{"formula": "GaGeCN(01-15) slab", "sg": "R3m", "xc": "r²SCAN", "remark": "may be polar", "surface energy per unit area [J/m2]": 2.3}
{"formula": "Ba9La2Ti12O36(100) slab", "sg": "Cm", "xc": "r²SCAN", "remark": "may be polar", "surface energy per unit area [J/m2]": 1.4}
{"formula": "CrB-type scandium monosilicide(101) slab", "xc": "r²SCAN", "surface energy per unit area [J/m2]": 1.3}
{"formula": "CaTi2O5(010) slab", "sg": "Cmcm", "xc": "r²SCAN", "surface energy per unit area [J/m2]": 0.9}
{"formula": "trifluoroamine oxide(0001) slab", "sg": "R3m", "xc": "r²SCAN+rVV10", "surface energy per unit area [J/m2]": 0.1}
{"formula": "VW4(0001) slab", "sg": "R-3m", "xc": "r²SCAN", "surface energy per unit area [J/m2]": 3.9}
{"formula": "half-Heusler ScNiBi", "sg": "F-43m", "case": "(100) surface, no spin", "xc": "r²SCAN", "surface energy per unit area [J/m2]": 1.3}
{"formula": "TcPt2(01-11) slab", "sg": "P-3m1", "xc": "r²SCAN+rVV10", "surface energy per unit area [J/m2]": 2.3}
{"formula": "Pb4Sn2TaAsO13(011) slab", "sg": "Pc", "xc": "r²SCAN", "remark": "may be polar", "surface energy per unit area [J/m2]": 0.9}
{"formula": "ZnGaAlGeN4(102) slab", "sg": "I-4", "xc": "r²SCAN", "surface energy per unit area [J/m2]": 2.1}
{"formula": "TmFe4Si2(210) slab", "sg": "Pnnm", "xc": "r²SCAN", "surface energy per unit area [J/m2]": 2.1}
{"formula": "Tl8Al6Si6O24ClF(110) slab", "sg": "P23", "xc": "r²SCAN", "remark": "may be polar", "surface energy per unit area [J/m2]": 1.0}
{"formula": "Sc3Ni2In3", "sg": "P-62m", "case": "(0001) surface, no spin", "xc": "r²SCAN", "surface energy per unit area [J/m2]": 1.4}
{"formula": "TaRhGe(331) slab", "sg": "F-43m", "xc": "r²SCAN+rVV10", "remark": "may be polar", "surface energy per unit area [J/m2]": 2.6}
{"formula": "KNa3InGa3BiSb15(10-1) slab", "sg": "Pm", "xc": "r²SCAN+rVV10", "remark": "may be polar", "surface energy per unit area [J/m2]": 0.6}
{"formula": "Os7Ga12Al12(100) slab", "sg": "Pm-3", "xc": "r²SCAN", "surface energy per unit area [J/m2]": 1.4}